bct Sn (I4/mmm)
functional: r²SCAN
density of states N(E) averaged over approximately EF ± 0.2 eV: 0.521 states/eV per atom
mean carrier speed at the Fermi energy: 15.66 10⁵ m/s
Hill shear modulus: 12.07 GPa
VRH Young's modulus: 33.55 GPa
single-crystal elastic constant C11: 60.04 GPa
single-crystal elastic constant C12: 39.85 GPa
experiment: Sn (I41/amd): shear modulus 17.2 GPa; Sn (tetragonal, I41/amd): Young's modulus 49.9 GPa

MnRu5Sn6 (#12)
functional: HISS
computed band-gap energy: 0.0 eV